| formula | symmetry | system | theory | remark | result |
|---|---|---|---|---|---|
| Rh₃Cu | R3̄m, #166 | - | PBEsol | without LO-TO splitting | top optical phonon 264 cm-1 |
| K2AgCoH6 | P-3m1 | - | PET-OMat-S (machine-learned potential) | - | energy of formation -0.19 eV/atom |
| Ca₃Zn | Pnma, #62 | - | PET-MAD-S 1.6 (machine-learned potential) | without LO-TO splitting | top optical phonon 176 cm-1 |
| Hf₃Sn₂S₇Se₃ | P3m1, #156 | phosphorus substituting for selenium (site 3 of 3), on 1 of 9 sublattice sites | rVV10 | doubtful: the moment doesn't fit the electron count, so bands are partly filled on this k-mesh | net spin moment of the cell 0.750 μB; largest spin moment on one atom 0.140 μB |
| (112̄0)-oriented Sc₄Au₃In surface | R3̄m, #166 | film 7.2 angstroms in thickness | PBEsol | - | density of states within about 0.2 eV of the Fermi level 0.900 states/eV per atom |
| AgBi₃O₄Br₂ | Amm2, #38 | tin substituting for bismuth (site 2 of 3), on 1 of 9 sublattice sites | r²SCAN+rVV10 | - | net spin moment of the cell 1 μB; largest spin moment on one atom 0.176 μB |
| Nb₂Sn₃S₇Se₃ | Cm, #8 | freestanding sheet, 2-layer slab | rVV10 | doubtful | ionization energy 5.85 eV |
| ZrSe₂I₂ | C2/m, #12 | freestanding sheet, 3-layer slab | HSE06+D3 | - | theoretical smallest direct gap 2.080 eV |
| CaMg5As4 | P-3m1 | - | PBEsol | - | energy of formation -0.77 eV/atom |
| Au5Zn4Al | P4/mmm | (110) surface, 4.5 Å film | HSE06 | - | density of states within about 0.2 eV of the Fermi level 0.273 states/eV per atom |
| CaBi2ZrO6 | R3 | neutral O vacancy (4-fold site), 30-atom cell | HSE06 | - | mean outward shift of the defect site's first shell of neighbours 0.010 Å; largest shift of a host atom 0.397 Å |
| PtSe | P6₃/mmc, #194 | - | r2SCAN | - | volume 18.7 Å³/atom |
| MnPbTeO6 | P312 | neutral F interstitial, 27-atom cell, from the pure elements | r²SCAN-L | not the ground state; doubtful: it includes the strain energy of another functional's geometry | defect formation energy 0.12 eV |
| Ca3Cu4Ga4 | I-43m | (100) surface, 11.2 Å film | LDA | - | work function 4.40 eV |
| InSn₅O₃F₃Br₃ | P1, #1 | distant dopant pair | HISS | - | theoretical widest gap near the Fermi level 2.566 eV; theoretical gap between filled and empty levels 2.566 eV |
| (101̄1)-oriented In₆Sn₇ surface | R3̄m, #166 | film 10.9 angstroms in thickness | r2SCAN | - | theoretical band gap 0.00 eV |
| hcp Ru | P63/mmc | Ta substituting for Ru, 1 in 36 | PET-MAD-S 1.6 (machine-learned potential) | - | substitution energy -0.81 eV |
| TaOCl2Br | C2/m | neutral Ta vacancy, 30-atom cell | DD-r²SCANH | - | theoretical widest gap near the Fermi level 2.139 eV; theoretical gap between filled and empty levels 1.099 eV; net spin moment of the cell 1 μB; largest spin moment on one atom 0.271 μB |
| In₃La₂YGa₃ | Amm2, #38 | - | SCAN | - | density of states within about 0.4 eV of the Fermi level 0.532 states/eV per atom |
| Co₂Ge | P4/nmm, #129 | neutral interstitial boron atom, 24-atom supercell, Co-rich conditions | PBEsol | - | defect formation energy 0.41 eV |
| Ca2MnWN4 | Pmn21 | neutral Ca-on-Mn antisite, 32-atom cell | r²SCAN50 | - | theoretical widest gap near the Fermi level 5.684 eV; theoretical gap between filled and empty levels 5.684 eV; net spin moment of the cell 5 μB; largest spin moment on one atom 4.333 μB |
| Rh7Sn | Fm-3m | - | MS-PBEl | - | density of states within about 0.4 eV of the Fermi level 1.010 states/eV per atom |
| CaSn₄Se₆ | Cmm2, #35 | - | HSE06 | doubtful: it includes the strain energy of another functional's geometry | energy of formation -0.62 eV/atom |
| HfSeH₂ | R3m, #160 | - | WC | - | theoretical band gap 0.28 eV |
| B₅P₂AsBi₂ | P1, #1 | - | PBEsol | - | theoretical band gap 0.60 eV |
| (100)-oriented Pb₄S₃Se surface | Pmmn, #59 | film 6.3 angstroms in thickness | r2SCAN | - | mean distance to the nearest neighbour 2.882 Å; distance between the film's outermost nuclei 4.225 Å; shortest distance between two atoms 2.816 Å |
| Te₂Se | R3m, #160 | freestanding sheet, 1 monolayer | r²SCAN+D3(BJ) | - | energy of formation 0.15 eV/atom |
| Nb₁₄VSn | P4/mmm, #123 | tantalum substituting for niobium (site 3 of 5), on 1 of 28 sublattice sites | r2SCAN | - | density of states within about 0.4 eV of the Fermi level 1.106 states/eV per atom |
| TiMoSe₄ | C2/m, #12 | freestanding sheet, 2-layer slab | r²SCAN+D3(BJ) | - | density of states within about 0.2 eV of the Fermi level 0.548 states/eV per atom |
| NaSrVF₆ | P312, #149 | neutral fluorine self-interstitial, periodic cell with 27 atoms | HSE06 | - | theoretical gap between filled and empty levels 0.248 eV; net spin moment of the cell 5 μB; largest spin moment on one atom 1.627 μB |
| KFeO2 | I-42d | Mn substituting for Fe, 1 in 8 | GW (G0W0@HSE06) | - | theoretical widest gap near the Fermi level 4.500 eV; theoretical gap between filled and empty levels 4.500 eV |
| Pb₄Sn₂Mg₂Te₇S | P1, #1 | - | PET-OMAD-S (machine-learned potential) | - | volume 30.0 Å³/atom |